[r²SCAN+rVV10] ZnSb2Te [R3m]: monolayer strain on release from the crystal = -0.5 %, bulk interlayer spacing = 7.99 Å, closest atomic contact between neighboring layers = 3.76 Å
[r²SCAN+rVV10] AsP3 [Cm, No. 8]: monolayer strain on release from the crystal = -0.3 %, bulk interlayer spacing = 4.65 Å, closest atomic contact between neighboring layers = 3.83 Å
[r²SCAN+rVV10] NbTeSe [R3m, No. 160]: monolayer strain on release from the crystal = 0.0 %, bulk interlayer spacing = 6.69 Å, closest atomic contact between neighboring layers = 3.82 Å
[r²SCAN+U+rVV10] Mg3CoCl8 (magnesium cobalt chloride) [R-3m, No. 166]: monolayer strain on release from the crystal = 0.0 %, bulk interlayer spacing = 5.82 Å, closest atomic contact between neighboring layers = 3.71 Å
[r²SCAN+rVV10] Ti-Ta-Bi compound TiTaBi [P4/nmm, No. 129]: monolayer strain on release from the crystal = 0.3 %, bulk interlayer spacing = 11.44 Å, closest atomic contact between neighboring layers = 4.10 Å
[r²SCAN+rVV10] La4N3 (lanthanum nitride) [R-3m, No. 166]: monolayer strain on release from the crystal = -0.8 %, bulk interlayer spacing = 12.67 Å, closest atomic contact between neighboring layers = 4.39 Å
[r²SCAN+rVV10] SnS (tin sulfide) [P6_3mc, No. 186]: monolayer strain on release from the crystal = -2.7 %, bulk interlayer spacing = 4.35 Å, closest atomic contact between neighboring layers = 3.63 Å
[r²SCAN+rVV10] GeP2S6 [R3, No. 146]: monolayer strain on release from the crystal = 0.2 %, bulk interlayer spacing = 6.38 Å, closest atomic contact between neighboring layers = 3.70 Å
[r²SCAN+rVV10] Al4(P2S6)3 [C2]: monolayer strain on release from the crystal = 0.0 %, bulk interlayer spacing = 6.43 Å, closest atomic contact between neighboring layers = 3.71 Å
[r²SCAN+rVV10] Sr-Cu-Al compound Sr2CuAl [R3m, No. 160]: monolayer strain on release from the crystal = 1.6 %, bulk interlayer spacing = 8.06 Å, closest atomic contact between neighboring layers = 4.61 Å
[r²SCAN+rVV10] SrFeC (strontium iron carbide) [P4/nmm, No. 129]: monolayer strain on release from the crystal = -1.3 %, bulk interlayer spacing = 8.72 Å, closest atomic contact between neighboring layers = 4.43 Å
[r²SCAN+rVV10] CdBr2 (cadmium bromide) [P6_3mc, No. 186]: monolayer strain on release from the crystal = 0.0 %, bulk interlayer spacing = 6.28 Å, closest atomic contact between neighboring layers = 3.90 Å